First-principles data

Crystal & Symmetry & Functional & Remark & Energy of formation [eV per atom] \\
\hline
ordered HgSe$_{0.6}$Te$_{0.4}$ & R3m, #160 & DFT-LDA & doubtful: it includes the strain energy of another functional's geometry & -0.15 \\